Simulation summary

crystal; symmetry; system; method; result
YSc4; C2/m; -; vdW-DF2; density of electronic states g(E) within roughly 0.4 eV on either side of the Fermi level 1.870 states/eV per atom
Al₅Co₂; P6₃/mmc; point defect Mo_Al (next to 6 Al and 6 Co), sublattice concentration 1/20; DFT-HSE06; density of electronic states g(E) within roughly 0.4 eV on either side of the Fermi level 0.249 states/eV per atom
CuPdPt₂Sc₄; R3̄m; neutral point defect V_Pd, 32 atoms per supercell; DFT-r2SCAN; density of electronic states g(E) within roughly 0.4 eV on either side of the Fermi level 0.629 states/eV per atom
Al₉NiMo₂; P1; neutral point defect V_Al (site 4 of 5), 36 atoms per supercell; DFT-PBEsol; density of electronic states g(E) within roughly 0.4 eV on either side of the Fermi level 0.502 states/eV per atom
GaCoRhNb; F4̄3m; point defect Sn_Ga, sublattice concentration 1/8; DFT-PBEsol; "density of electronic states g(E) within roughly 0.4 eV on either side of the Fermi level 0.681 states/eV per atom; spin polarization near the Fermi level -16.50 %; net spin magnetic moment per cell 15.32 μ_B; highest spin moment of any atom 1.388 μ_B"
Ru₂Ba₆N₆O; R3̄; -; DFT-r2SCAN; "density of electronic states g(E) within roughly 0.4 eV on either side of the Fermi level 0.363 states/eV per atom; spin polarization near the Fermi level 50.19 %; highest spin moment of any atom 0.602 μ_B"
MgPt6Pd; Fm-3m; neutral Pt-on-Pd antisite, 32-atom cell; DFT-r2SCAN; density of electronic states g(E) within roughly 0.4 eV on either side of the Fermi level 0.936 states/eV per atom
rock-salt LuBi; Fm-3m; Si substituting for Bi, 12.5% Si; DFT-r2SCAN; density of electronic states g(E) within roughly 0.4 eV on either side of the Fermi level 0.190 states/eV per atom
Co₄Pd₄Fe; C2/m; -; DFT-HSE06; "density of electronic states g(E) within roughly 0.4 eV on either side of the Fermi level 0.328 states/eV per atom; spin polarization near the Fermi level -40.39 %; highest spin moment of any atom 3.568 μ_B"
Zr5Sb3S; P63/mcm; Mo substituting for Sb, 1 in 12; r2SCAN+SOC; density of electronic states g(E) within roughly 0.4 eV on either side of the Fermi level 0.564 states/eV per atom
Nb2Sn2Te3S3Se2; Cm; -; r2SCAN+rVV10; "density of electronic states g(E) within roughly 0.4 eV on either side of the Fermi level 0.390 states/eV per atom; excess enthalpy over a mechanical mixture of Pm NbSnS₃Se and Pm NbSnTe₃Se 14.42 meV/atom"
Al₃NiFe₂U₃; P6̄2m; -; DFT (LDA); "density of electronic states g(E) within roughly 0.4 eV on either side of the Fermi level 1.756 states/eV per atom; spin polarization near the Fermi level 33.63 %; highest spin moment of any atom 0.978 μ_B"